compound, space group, functional, convex hull distance ΔE_hull [meV atom⁻¹], E_coh [eV/atom], theoretical density [g/cm³], experimental value
K2PdO3, P63/mcm, DFT (r2SCAN), 0.0, 3.52, 4.41, "K2PdO3 (orthorhombic): density = 3.6 g/cm³ (single crystal, X-ray density, X-ray diffraction)"